[r²SCAN] ZrTiMoO₆ (Cm), lattice parameters set to HfZrMoO₆ values: mean distance to the nearest neighbour = 2.029 Å, mean distance from the Ti site to its 7 nearest neighbours = 2.119 Å
[r²SCAN] SnSi4CGe4 (I-4m2), +4.5% shear strain between [110] and [001]: mean distance to the nearest neighbour = 2.288 Å, shortest distance from Sn to its first shell of neighbours = 2.547 Å, longest distance from Sn to its first shell of neighbours = 2.578 Å
[rVV10] SnW₃Se₅Te₃ (P3m1), lattice parameters set to VW₃Se₅Te₃ values: mean distance to the nearest neighbour = 2.706 Å, mean distance from the Sn site to its 6 nearest neighbours = 3.084 Å
[r²SCAN] ScAg₅As (P4/mmm), lattice parameters set to ScPd₅As values: mean distance to the nearest neighbour = 2.609 Å, mean distance from the Ag site to its first shell of neighbours = 2.790 Å
[r²SCAN] Co₅Al₆ (Immm), uniaxial strain ∥ [100]: +1.6%, transverse dimensions constant: mean distance to the nearest neighbour = 2.429 Å, shortest distance from Al to its first shell of neighbours = 2.426 Å, longest distance from Al to its first shell of neighbours = 2.919 Å
[r²SCAN] In₂BiTe (P4/mmm), lattice parameters set to In₂BiSe values: mean distance to the nearest neighbour = 3.015 Å, mean distance from the Te site to its 6 nearest neighbours = 3.036 Å
[GGA-PBEsol] FeCoC (P2/m), 90° spin spiral: mean distance to the nearest neighbour = 1.884 Å
[GGA-PBEsol] FePt₅ (C2/m), (100) plane strained biaxially by +2%, remaining dimensions unchanged: mean distance to the nearest neighbour = 2.721 Å, shortest distance from Fe to its first shell of neighbours = 2.702 Å, longest distance from Fe to its first shell of neighbours = 2.794 Å
[r²SCAN] Sn₇SSe₄Te₂ (R3̄m), lattice parameters set to Pb₇SSe₄Te₂ values: mean distance to the nearest neighbour = 3.100 Å, mean distance from the Sn site to its 6 nearest neighbours = 3.126 Å
[r²SCAN] Ir₆LiAl₅ (Cmmm), uniaxial strain ∥ [001]: +1.5%, transverse dimensions constant: mean distance to the nearest neighbour = 2.571 Å, shortest distance from Li to its first shell of neighbours = 2.597 Å, longest distance from Li to its first shell of neighbours = 2.601 Å
[HSE] CdAlNO (Pmc2₁), lattice parameters set to ZnAlNO values: mean distance to the nearest neighbour = 1.840 Å, mean distance from the Cd site to its 4 nearest neighbours = 2.138 Å
[r²SCAN] Ti₃Cu₄SiGe (P6̄), lattice parameters set to Hf₃Cu₄SiGe values: mean distance to the nearest neighbour = 2.491 Å, mean distance from the Ti site to its 15 nearest neighbours = 2.974 Å
[r2SCAN+D3(BJ)] HfZrSTeSe₂ (Pm), (100) plane strained biaxially by -2.25%, remaining dimensions unchanged: mean distance to the nearest neighbour = 2.619 Å, shortest distance from Te to its first shell of neighbours = 2.868 Å, longest distance from Te to its first shell of neighbours = 2.886 Å
[r²SCAN] SrHfTeO₆ (P312), lattice parameters set to SrPtTeO₆ values: mean distance to the nearest neighbour = 2.001 Å, mean distance from the Hf site to its 6 nearest neighbours = 2.058 Å
[r²SCAN] In3Ga4SbAs6 (R3m), +2% biaxial strain in the (0001) plane, other dimensions held: mean distance to the nearest neighbour = 2.532 Å, shortest distance from Sb to its first shell of neighbours = 2.640 Å, longest distance from Sb to its first shell of neighbours = 2.851 Å
[r²SCAN] Cu2ZnSnSSe3 (P1), -1.5% uniaxial strain along [001], other dimensions held: mean distance to the nearest neighbour = 2.351 Å, shortest distance from Zn to its first shell of neighbours = 2.339 Å, longest distance from Zn to its first shell of neighbours = 2.458 Å